{"formula": "Sn-substituted Pca2₁ HfO₂, 6.25% of cation sites", "case": "clamped to the polar phase's (001) plane at 0% biaxial strain, in its own lowest orientation, one quasi-random Hf30Sn2O64 cell", "xc": "DFT-LDA", "remark": "not checked against measurements", "min(apc, bpc, cpc) [Å]": 4.977, "second-longest pseudocubic lattice parameter [Å]": 5.001, "longest pseudocubic lattice parameter [Å]": 5.186}
{"formula": "non-polar Pbcn phase of Hf₀.₅Zr₀.₅O₂ with 12.5% of the cations replaced by Al and 6.25% by W", "case": "stress-free, one quasi-random Hf13Zr13Al4W2O64 cell", "xc": "r2SCAN meta-GGA", "remark": "not checked against measurements", "min(apc, bpc, cpc) [Å]": 4.876, "second-longest pseudocubic lattice parameter [Å]": 5.149, "longest pseudocubic lattice parameter [Å]": 5.663}
{"formula": "orthorhombic antipolar Hf₀.₅Zr₀.₅O₂ (space group No. 61, Pbca) containing scandium on 3.12% and phosphorus on 3.12% of its cation sites", "case": "stress-free, one quasi-random Hf15Zr15ScPO64 cell", "xc": "r2SCAN meta-GGA", "remark": "not checked against measurements", "min(apc, bpc, cpc) [Å]": 5.024, "second-longest pseudocubic lattice parameter [Å]": 5.095, "longest pseudocubic lattice parameter [Å]": 5.262}
{"formula": "Sc-substituted Pbca HfO₂ (antipolar orthorhombic), Sc/(all cations) = 6.25%, compensating O vacancy site fraction = 1.56%", "case": "clamped to the polar phase's (111) plane at +2% biaxial strain, in its own lowest orientation, one quasi-random Hf30Sc2O63 cell", "xc": "DFT (PBEsol)", "remark": "not checked against measurements", "min(apc, bpc, cpc) [Å]": 5.048, "second-longest pseudocubic lattice parameter [Å]": 5.086, "longest pseudocubic lattice parameter [Å]": 5.267}
{"formula": "monoclinic (P21/c) HfO2 with Y on 6.25% of the cation sites and compensating vacancies on 1.56% of the O sites, with the dopants filling adjacent cation planes in turn, normal to the polar phase's b axis", "case": "stress-free, Hf30Y2O63 cell", "xc": "HSE06 hybrid DFT", "remark": "not checked against measurements", "min(apc, bpc, cpc) [Å]": 5.148, "second-longest pseudocubic lattice parameter [Å]": 5.189, "longest pseudocubic lattice parameter [Å]": 5.316}
{"formula": "antipolar orthorhombic Pbca HfO₂ with 3.12% uncompensated O vacancies on the O sites", "case": "clamped to the polar phase's (001) plane at -2% biaxial strain, in its own lowest orientation, Hf32O62 cell", "xc": "DFT (PBEsol)", "remark": "not checked against measurements", "min(apc, bpc, cpc) [Å]": 4.914, "second-longest pseudocubic lattice parameter [Å]": 5.123, "longest pseudocubic lattice parameter [Å]": 5.219}
{"formula": "Hf₀.₅Zr₀.₅O₂:La (Pca2₁, 12.5% cation-site substitution, 3.12% of O sites vacant for charge balance)", "case": "clamped to the polar phase's (001) plane at -2% biaxial strain, in its own lowest orientation, one quasi-random Hf14Zr14La4O62 cell", "xc": "r2SCAN+rVV10", "remark": "not checked against measurements", "min(apc, bpc, cpc) [Å]": 5.009, "second-longest pseudocubic lattice parameter [Å]": 5.182, "longest pseudocubic lattice parameter [Å]": 5.323}
{"formula": "polar orthorhombic (Pca21) Hf0.5Zr0.5O2 with Mg on 3.12% of the cation sites and compensating vacancies on 1.56% of the O sites", "case": "clamped to the polar phase's (001) plane at +3% biaxial strain, in its own lowest orientation, one quasi-random Zr16Hf15MgO63 cell", "xc": "r2SCAN+rVV10", "remark": "not checked against measurements", "min(apc, bpc, cpc) [Å]": 4.953, "second-longest pseudocubic lattice parameter [Å]": 5.189, "longest pseudocubic lattice parameter [Å]": 5.399}
{"formula": "non-polar orthorhombic (Pbcn) HfO2 with Sc on 12.5% of the cation sites and W on 6.25% of the cation sites", "case": "stress-free, one quasi-random Hf26Sc4W2O64 cell", "xc": "r2SCAN meta-GGA", "remark": "not checked against measurements", "min(apc, bpc, cpc) [Å]": 4.884, "second-longest pseudocubic lattice parameter [Å]": 5.211, "longest pseudocubic lattice parameter [Å]": 5.740}
{"formula": "orthorhombic antipolar HfO₂ (space group No. 61, Pbca) containing barium on 6.25% and niobium on 12.5% of its cation sites", "case": "stress-free, one quasi-random Hf26Nb4Ba2O64 cell", "xc": "r2SCAN meta-GGA", "remark": "not checked against measurements", "min(apc, bpc, cpc) [Å]": 5.041, "second-longest pseudocubic lattice parameter [Å]": 5.103, "longest pseudocubic lattice parameter [Å]": 5.266}
{"formula": "nonpolar orthorhombic Pbcn polymorph of HfO₂ at an Ti cation fraction of 12.5%", "case": "clamped to the polar phase's (001) plane at -2% biaxial strain, in its own lowest orientation, one quasi-random Hf28Ti4O64 cell", "xc": "DFT (PBEsol)", "remark": "not checked against measurements", "min(apc, bpc, cpc) [Å]": 4.878, "second-longest pseudocubic lattice parameter [Å]": 5.104, "longest pseudocubic lattice parameter [Å]": 5.689}
{"formula": "orthorhombic antipolar Hf₀.₅Zr₀.₅O₂ (space group No. 61, Pbca) containing aluminum on 6.25% and tantalum on 6.25% of its cation sites", "case": "clamped to the polar phase's (001) plane at -2% biaxial strain, in its own lowest orientation, one quasi-random Hf14Zr14Al2Ta2O64 cell", "xc": "DFT (PBEsol)", "remark": "not checked against measurements", "min(apc, bpc, cpc) [Å]": 4.896, "second-longest pseudocubic lattice parameter [Å]": 5.138, "longest pseudocubic lattice parameter [Å]": 5.202}